{"formula": "monoclinic InTaAs₂O", "sg": "C2/m", "case": "at 12 GPa", "xc": "PBEsol", "lattice constant a [angstrom]": 7.585, "lattice parameter b [angstrom]": 9.812, "cell length c [angstrom]": 6.201, "D_calc [g/cm^3]": 8.397, "avg. NN distance rNN [angstrom]": 2.297, "mean radius of the first coordination shell around the arsenic site [angstrom]": 2.571}
{"formula": "monoclinic In₂GaP₃", "sg": "Cm", "xc": "HSEsol", "theoretical minimum direct band gap [eV]": 1.358}